CCSD(T)//PBE0-D3(BJ) gives the gas-phase reaction SnF2Cl2 → SnFCl2 + F a bond strength as the dissociation enthalpy at T = 298 K of 453.5 kJ/mol.
r2SCAN gives an O atom (bonded to 2 In and 2 Zn; 2.40 Å from the defect) at interstitial H (charge -1; as H on metal; nearest metals Ga at 1.8 Å, Zn at 1.8 Å, Zn at 2.0 Å, Ga at 2.7 Å and In at 3.5 Å) in amorphous InGaZnO4 (cooled at 270 K/ps) (remark: not checked against measurements; a learned potential made the glass; usually not the lowest form at this charge; without the cell's charged background, about 0.2 eV higher per unit of positive charge; with the core hole its sign may differ) an initial-state ΔBE(O 1s) vs. the O mean in the defect-free film of -0.07 eV and a defect-induced initial-state shift in the O 1s binding energy of the same atom of -0.19 eV.
r2SCAN+rVV10 predicts that wurtzite GaN with Sr on 25% of the cation sites and Zr on 25% of the cation sites (stress-free, one quasi-random Ga24Sr12Zr12N48 cell) (remark: not checked against measurements) has a thickness-extensional coupling factor squared, k_t² of 10.0 %.
r2SCAN gives vacancy-mediated migration of Ru in dititanium nitride [P4₂/mnm] (replacing titanium, with a titanium-site vacancy as its partner) a magnetic moment of Ru in the lowest-energy state of 0.0 μ_B, a defect relaxation volume in the ground state of -5.2 Å³ and a minimum Ru-N distance in the ground state of 2.04 Å.
r2SCAN gives a pair of C11b WSi₂(110) leads with 7.1 × 10¹⁴ atoms cm⁻² of C between them (stacking from bottom to top, close-packed rows parallel) (remark: an idealized interface; a lower structure may exist) a Bader charge per area on the C (positive = electron loss) of -8.0 e/nm².
ωB97M(2)//PBE0-D3(BJ) predicts that the gas-phase reaction SiH2Cl2 → SiCl2 + H2 (remark: the same calculation in ωB97M-V missed its lab check) has a one-step activation enthalpy at 298 K of 317.5 kJ/mol.
DLPNO-CCSD(T)/CBS//B3LYP-D4 plus ωB97M-V/SMD solvation gives Si–N bond cleavage by aqueous OH⁻ in the silicon nitride cluster model Si(NHSiH₃)₃-NH₂ (associative pathway, 3 additional explicit waters, etchant concentration 1 mol/L) (remark: this method missed its lab check) a ΔG of the reactant complex vs. separated reactants (25 °C) of 33.2 kJ/mol, a G(TS1) − G(separated reactants) for Si–O formation at 25 °C of 59.6 kJ/mol, a free-energy difference at 25 °C (first intermediate, an adduct, minus separated reactants) of 31.7 kJ/mol, a ΔG of TS2 vs. separated reactants (H transfer, 25 °C) of 36.3 kJ/mol, a Gibbs free energy change from the separated reactants to the second intermediate, an adduct, at 25 °C of 19.1 kJ/mol and a ΔG_PC relative to isolated reactants (T = 25 °C) of -50.7 kJ/mol.
optB88-vdW//r2SCAN+rVV10 gives the reaction Mo(NMe2)4 → Mo(NMe2)3* + NMe2* (with one of the surface's OH2 pulled off it and onto the Mo in the product's settled form; Mo(NMe2)4 = tetrakis(dimethylamido)molybdenum) on amorphous Ta₂O₅ surface with an OH density of 4.7 nm⁻² (1.27 nm² supercell) (remark: r2SCAN+rVV10 missed its lab check on barriers; from a constrained structure, not a true saddle; one patch of a glass that a learned potential made; the slab has a lower form) a reaction barrier from the adsorbed state of -0.07 eV and a transition-state level, with the zero of energy at the separated reactants of -1.85 eV.